Computed values

compound, system, functional, remark, result
amorphous SiO₂ with 4.1 OH per 100 Å² of surface, "reaction Mo(CO)6 → Mo(CO)5* + CO at a full inhibitor layer of butylphosphonic acid (bound by BuPO3H2 + OH* → PC4H10O3* + H2O; 3.4 per nm²), 1.45 nm² cell", ωB97M-V//r²SCAN+rVV10, "not checked against measurements; from a constrained structure, not a true saddle; one patch of a glass that a learned potential made; the slab has a lower form", "saddle-point energy relative to the isolated reactants 1.41 eV; reaction barrier from the adsorbed state 2.30 eV; shift of the transition-state energy by the inhibitor, inhibited less uninhibited surface, each at its best site 1.19 eV"
amorphous Al2O3 with 7.2 OH per nm², "reaction [C8H17S]* + MoCl5 → Cl* + [C8H17S]MoCl4 at a full inhibitor layer of 1-octanethiol (bound by OctSH + OH* → C8H17S* + H2O; 4.5 per nm²), less one molecule per cell,, 1.11 nm² cell", rev-vdW-DF2//r²SCAN+rVV10, "not checked against measurements; from a constrained structure, not a true saddle; one patch of a glass that a learned potential made; the slab has a lower form; the true top may be higher", saddle-point energy relative to the isolated reactants -0.54 eV; reaction barrier from the adsorbed state 0.57 eV
clean Ru(0001), "reaction C5H7O2* + H2 → Hacac + H* at a full inhibitor layer of acetylacetone (enol) (bound by Hacac → C5H7O2* + ½ H2; 2.5 per nm²), 1.57 nm² cell", r²SCAN+rVV10, this method missed its lab check on layers' densities and losses, "saddle-point energy relative to the isolated reactants -0.13 eV; max ΔE‡ from a minimum on the path 0.63 eV; energy change of reaction from isolated reactants to adsorbed products -0.20 eV; net reaction energy with reactants and products at infinite separation 1.75 eV; annealed-surface reaction energy, separated reactants to separated products 1.42 eV; desorption energy E_des of the gas-phase product 1.95 eV"
a-Si₃N₄ with 4.3 NH₂/nm² and 4.3 NH/nm², "reaction [CH3O3S]* + Mo(CO)6 → [CH3O3S]Mo(CO)5* + CO at a full inhibitor layer of methanesulfonic acid (bound by MeSO3H + NH2* → CH3SO3* + NH3; 3.4 per nm²), 1.16 nm² cell", r²SCAN+rVV10, not checked against measurements; its edge-sharing tetrahedra may be unusually reactive; one patch of a glass that a learned potential made; the slab has a lower form, saddle-point energy relative to the isolated reactants 0.71 eV; reaction barrier from the adsorbed state 1.38 eV; energy change of reaction from isolated reactants to adsorbed products 0.48 eV; net reaction energy with reactants and products at infinite separation 0.49 eV
amorphous HfO₂ with 6.7 OH per 100 Å² of surface, "reaction Ru(tmm)(CO)3 → Ru(tmm)(CO)2* + CO (Ru(tmm)(CO)3 = tricarbonyl(trimethylenemethane)ruthenium) at a full inhibitor layer of aniline (bound by aniline + OH* → C6H6N* + H2O; 4.2 per nm²), 1.19 nm² cell", ωB97M-V//r²SCAN+rVV10, "not checked against measurements; a surface atom is drawn up, over an unknown barrier; from a constrained structure, not a true saddle; one patch of a glass that a learned potential made", "saddle-point energy relative to the isolated reactants 2.77 eV; reaction barrier from the adsorbed state 3.30 eV; shift of the transition-state energy by the inhibitor, inhibited less uninhibited surface, each at its best site 2.06 eV"
clean (100) surface of TiN, "reaction [C4H9S]* + Ru(tmm)(CO)3 → [C4H9S]Ru(tmm)(CO)2* + CO (Ru(tmm)(CO)3 = tricarbonyl(trimethylenemethane)ruthenium) at a full inhibitor layer of butanethiol (bound by BuSH → C4H9S* + ½ H2; 5.6 per nm²), less one molecule per cell,, 1.78 nm² cell", rev-vdW-DF2//r²SCAN+rVV10, "not checked against measurements; from a constrained structure, not a true saddle; the reference layer relaxed to a lower form", saddle-point energy relative to the isolated reactants 3.07 eV; reaction barrier from the adsorbed state 3.45 eV